First-principles data

Nd$_{3}$Pt$_{2}$ [R-3, #148] | r2SCAN meta-GGA | states at the Fermi level per eV per atom of its element (Nd 5d) 1.13 | states at the Fermi level per eV per atom of its element (Pt 5d) 0.14
La$_{2}$Ni$_{3}$CuGe$_{4}$ [P-4m2, #115] | r2SCAN meta-GGA | nearest neighbours (Ni–Ge) 2.41 Å | nearest neighbours (Cu–Ge) 2.46 Å | nearest neighbours (La–Ge) 3.19 Å
NaCeTeS [R3m] | r2SCAN+rVV10 | net moment 0.00 μB/atom
Ti$_{5}$Zn$_{2}$In [I4/mmm, #139] | r2SCAN meta-GGA | bulk modulus 110 GPa
Ge$_{2}$VO$_{6}$ [C2/c, #15] | r2SCAN+U | volume 12.6 Å³/atom
LaF$_{3}$ [P-3c1, #165] | r2SCAN meta-GGA | electrons per atom (filled shells, La 5d) 0.9 | band centre from the valence band top (filled shells, La 5d) -2.15 eV | electrons per atom (filled shells, La 4f) 0.2 | band centre from the valence band top (filled shells, La 4f) -1.38 eV | electrons per atom (filled shells, F 2p) 5.5 | band centre from the valence band top (filled shells, F 2p) -1.31 eV
La6Ag5In [Cmmm] | r2SCAN meta-GGA | elastic constant (C44) 22.0 GPa | elastic constant (C55) 25.1 GPa | elastic constant (C66) 10.2 GPa
ThB$_{6}$ [Pm-3m, #221] | r2SCAN meta-GGA | interband ε2 (3 eV) 7.0 | interband ε2 (5 eV) 9.2
Sr$_{3}$Au$_{9}$In$_{2}$ [Immm, #71] | r2SCAN meta-GGA | plasma frequency 4.25 eV | rms Fermi velocity 6.97 ×10⁵ m/s | resistivity times mean free path 20.6 ×10⁻¹⁶ Ω m² | lowest plasma frequency 3.60 eV | highest plasma frequency 5.00 eV | resistivity times mean free path along best axis 15.3 ×10⁻¹⁶ Ω m²
SrMnAgP [P4/nmm] | r2SCAN meta-GGA | elastic constant (C11) 104 GPa | elastic constant (C12) 33.4 GPa | elastic constant (C13) 26.9 GPa | elastic constant (C33) 75.0 GPa | elastic constant (C44) 13.6 GPa | elastic constant (C66) 39.9 GPa
Ca7Cu17O24 [Pmm2] | r2SCAN+U | energy of formation -1.51 eV/atom
Cs$_{2}$LiVSe$_{4}$ [Fddd, #70] | r2SCAN+rVV10 shifted to the HSE06 gap | refractive index at long wavelengths 2.27 | electronic permittivity 5.14 | refractive index at 589 nm 2.74 | birefringence at long wavelengths 0.064 | birefringence at 589 nm 0.428 | onset of direct absorption at 1 per μm 2.11 eV
C$_{6}$H$_{6}$FeN$_{3}$O$_{2}$S [P-1, #2], iron-57 Mössbauer spectra | r2SCAN+rVV10 | isomer shift against α-iron (Fe) -0.16 mm/s | quadrupole splitting (Fe) 0.84 mm/s | field gradient Vzz (Fe) 4.86 ×10²¹ V/m² | field gradient's asymmetry (Fe) 0.49
AcCdIO$_{6}$ [P312, #149] | HSE06 hybrid DFT | theoretical least direct gap 3.93 eV | theoretical band gap with spin-orbit coupling 3.82 eV | theoretical least direct gap with spin-orbit coupling 3.90 eV
Rb2Sn3Br8 [C2/m] | r2SCAN+rVV10 | electron density of states mass 0.65 m_e | effective density of conduction states at 300 K 1.3e+19 per cm³ | distance to the next conduction band 0.59 eV | hole mass 4.5 m_e | hole density of states mass 10 m_e | effective density of valence states at 300 K 8e+20 per cm³
ScZrAsP [P4/mmm, #123] | r2SCAN meta-GGA | bulk modulus 117 GPa